Simulation summary

With r²SCAN, we obtain for the Zr-N pair (Zr_{Al}–N_{O}) in α-Al₂O₃ (in the q = 0 charge state) (remark: such values missed their lab check) an initial-state O 1s binding-energy shift from the perfect crystal (one atom 3.1 Å from the defect's centre) of -0.04 eV, an initial-state O 1s binding-energy shift from the perfect crystal (one atom 3.3 Å from the defect's centre) of -0.31 eV, an initial-state O 1s binding-energy shift from the perfect crystal (one atom 3.4 Å from the defect's centre) of -0.20 eV, an initial-state O 1s binding-energy shift from the perfect crystal (one atom 3.5 Å from the defect's centre) of -0.07 eV and an initial-state O 1s binding-energy shift from the perfect crystal (one atom 3.6 Å from the defect's centre) of 0.18 eV.

Calculations on the band of the bend of CH bonded to two C and two Mo (mixed with the C-C stretch of CH bonded to two C and two Mo; the 6th highest in wavenumber of 7 such; 4 modes per cell) at the reacting site before the step C5H5* → C5H4* + H* (earlier: Cp is adsorbed alone) on bare (110)-oriented Mo (1.1 nm² surface cell) with PBEsol (remark: not checked against measurements) yield an infrared intensity (per cell, field normal to the surface) of 1.1 km/mol.

With CCSD(T)//ωB97X-D3(BJ), we obtain for the gas-phase oxidative addition RhCl(PF3) + HBr → RhHBrCl(PF3) (remark: the same calculation in ωB97M-V missed its lab check on transition metals' reaction enthalpies) a reaction enthalpy at 298 K of -159.3 kJ/mol.

Calculations on the inward B diffusion step at the TiSi(210) surface terminated by Si and Ti (axes b < c < a, 1.0 B atoms/nm², from its most stable site up to 2.15 Å deep to that 2.15 to 4.3 Å deep) with r2SCAN+rVV10 on rescaled rev-vdW-DF2 geometries (remark: not checked against measurements; run without spin, though it may be magnetic; a host atom moved far off its site) yield an overall barrier (without zero-point energy) of 2.94 eV.

Calculations on an O atom (bonded to 3 In; 2.75 Å from the defect) (the higher in coupling of 2 such) at interstitial H (charge -1; as H on metal; nearest metals In at 2.1 Å, In at 2.2 Å, In at 2.4 Å, In at 2.5 Å and In at 3.2 Å) in glassy In₂O₃ with r²SCAN (remark: such values missed their lab check; a learned potential made the glass; usually not the lowest form at this charge; includes a lasting rearrangement of the glass) yield a quadrupole coupling C_Q of ¹⁷O of 5.72 MHz and a field-gradient asymmetry η of 0.29.

With ωB97M-V//r2SCAN+rVV10, we obtain for the etch step (*Ge)3GeF + NH3(g) → (*Ge)3Ge(NH2) + HF(g) (NH3 replacing F) on Ge(111) with every top Ge atom bearing a single F (1.25 nm² supercell) (remark: not checked against measurements) an adsorption energy before reaction (negative if bound) of -0.76 eV, a reaction energy (from the separated reactants to the separated products) of 0.17 eV, a reaction energy (from the separated reactants to the adsorbed products, before desorption) of -0.26 eV and a desorption energy of the gaseous product of 0.43 eV.

With a mean-field microkinetic model on optB88-vdW//rev-vdW-DF2 (worse than guessing on published processes), we obtain for thermal ALD cycle W(C₆H₆)₂/purge/CH₃CH₂I/purge/H₂/purge for W growth on W(110) (doses: 10 Pa for 2 s then 100 Pa for 10 s then 100 Pa for 10 s, with 5 s purges) (remark: this model missed its lab check; the model has no sink for the precursor's carbon, so any that stays limits growth; no growth of W, with solid WC favoured; that may be false, as this functional puts deposition too far uphill) a net W growth per cycle (100 °C) of 0.00 atoms/nm², a net W growth per cycle (200 °C) of 0.00 atoms/nm², a net W growth per cycle (300 °C) of 0.00 atoms/nm² and a net W growth per cycle (400 °C) of 0.00 atoms/nm².

Calculations on Li on Mg's site next to N on O's site in MgO in Fm-3m (charge -1, spin 1/2, about C4v symmetry) with r2SCAN on HSE06 geometries yield a net spin on all the Li atoms of 0.03 electrons, a net spin on all the Mg atoms of 0.04 electrons, a net spin on all the N atoms of 0.79 electrons and a net spin on all the O atoms of 0.14 electrons.

With r2SCAN ΔSCF on r2SCAN+rVV10 geometries, we obtain for an F atom (in a molecule with no bond to the surface; bonded to C; one of 6 alike) of intact adsorbed hexafluoroacetylacetone (enol) on a-SiO₂ with OH coverage of 4.1 nm⁻² (0.69 nm⁻² coverage) (remark: not checked against measurements; one small patch, and a learned potential made the glass; the surface is metastable, as it has a lower form) a core-level F 1s binding-energy shift (relative to F bonded to C in gaseous Hhfac, a mean over 6 such atoms) of -0.53 eV, an initial-state part of the F 1s shift (relative to F bonded to C in gaseous Hhfac, a mean over 6 such atoms) of -0.05 eV and a final-state (screening) part of the F 1s shift (relative to F bonded to C in gaseous Hhfac, a mean over 6 such atoms) of -0.48 eV.

With ωB97M-V/C-PCM//B3LYP-D4, we obtain for hydrolysis of Si(GeH₃)₃–GeH₃ (a cluster mimicking SiGe) at the Si–Ge bond promoted by H₃PO₄(aq) (3 additional explicit water molecules, 1 M etchant, direct pathway without adduct formation) (remark: this method missed its lab check) a Gibbs energy of the reactant complex relative to the separated reactants (25 °C) of 45.4 kJ/mol, a Gibbs energy of the intermediate relative to the separated reactants (with the bond broken and a new group on the center, 25 °C) of 145.6 kJ/mol, a Gibbs energy of the second transition state relative to the separated reactants (2 H transfers, 25 °C) of 149.5 kJ/mol and a Gibbs energy of the product complex relative to the separated reactants (25 °C) of 5.0 kJ/mol.

Calculations on an unsupported (101) nanosheet comprising 6 cationic layers of t-ZrO₂ (P42/nmc) (Miller indices on a 3.6 × 3.6 × 5.2 Å lattice, bare, 1 Ti dopant(s) on Zr sites per 45 Å², dopants in cation layer 2) with r2SCAN+rVV10 (remark: not checked against measurements) yield a mean change on doping in the bond vectors of cation layer 1 (counted from the face near the dopants) of 0.22 Å, a mean change on doping in the bond vectors of cation layer 2 (counted from the face near the dopants) of 0.17 Å, a mean change on doping in the bond vectors of cation layer 3 (counted from the face near the dopants) of 0.08 Å, a mean change on doping in the bond vectors of cation layer 4 (counted from the face near the dopants) of 0.02 Å, a mean change on doping in the bond vectors of cation layer 5 (counted from the face near the dopants) of 0.01 Å and a mean change on doping in the bond vectors of cation layer 6 (counted from the face near the dopants) of 0.01 Å.

Calculations on the reaction 7/2 W(s) + SiH(CH3)3(g) → 1/2 WSi2(s) + 3 WC(s) + 5 H2(g) with r2SCAN+rVV10//rev-vdW-DF2 (remark: not checked against measurements) yield an electronic reaction energy of 0.85 eV, a reaction free energy with each gas at 1 bar (200 °C) of -1.90 eV, a reaction free energy with each gas at 1 bar (300 °C) of -2.29 eV and a reaction free energy with each gas at 1 bar (400 °C) of -2.68 eV.

With HSE06, we obtain for the N-Si pair (Nᵢ–Si_{Al}) in aluminum nitride AlN (charge -1, spin 1/2, about C1 symmetry, nucleus: N with 1 N at 1.47 Å, 1 Si at 1.71 Å and 3 Al at 2.00 to 2.22 Å, part of the defect, 1.71 Å from the atom with the most spin) (remark: this charge is never the stable one) a principal ¹⁴N hyperfine value (smallest in size) of 0.03 MHz, a principal ¹⁴N hyperfine value (middle in size) of 0.16 MHz, a principal ¹⁴N hyperfine value (largest in size) of 0.51 MHz and a core-polarization part of the isotropic ¹⁴N hyperfine coupling of 0.05 MHz.

Calculations on the recoil ejection of GeH2 from the surface of Si0.5Ge0.5(100)-(2×1), with one H on each dimer atom, then modified (added HCl: 2.4 per nm²) (kick along the outward normal to the group GeH2 as a whole, which has 2 Ge-Si bonds to the surface and whose Ge lies 3.18 Å below the highest atom, 1.22 nm² cell at 0 K, one trajectory after a recoil of 6.415 eV) with r2SCAN molecular dynamics yield a magnetic moment within the GeH2's atomic spheres (at 13.99 fs) of 0.00 μB, a magnetic moment within the GeH2's atomic spheres (at 27.19 fs) of 0.00 μB, a magnetic moment within the GeH2's atomic spheres (at 44.79 fs) of 0.00 μB, a magnetic moment within the GeH2's atomic spheres (at 71.19 fs) of 0.00 μB, a magnetic moment within the GeH2's atomic spheres (at 118.8 fs) of 0.00 μB and a magnetic moment within the GeH2's atomic spheres (at 176.91 fs) of 0.00 μB.

Calculations on the reaction Ru(acac)3* → Ru(CH3C(O)CHC(CH2)O)(acac)2* + H* on Ru(10-15) precovered with 8.9 H per nm² (1.69 nm² cell, acac: acetylacetonate) with rev-vdW-DF2 yield a C-H distance in the transition state (breaking bond) of 1.42 Å, a magnitude of the transition state's imaginary frequency (rigid slab) of 631 cm-1, a net Bader charge on the adsorbate in the transition state of -1.27 e and a zero-point correction to the forward barrier of -0.11 eV.

With r2SCAN+rVV10 with HSE06 band edges, we obtain for Ag substituting for Sb (Ag_{Sb}) in stibnite (Sb₂S₃) (at the 4c position, 6 × S at ⟨d⟩ = 2.84 Å) (remark: a charge may not be stable) a zero phonon line (electron capture at charge -1) of 1.22 eV.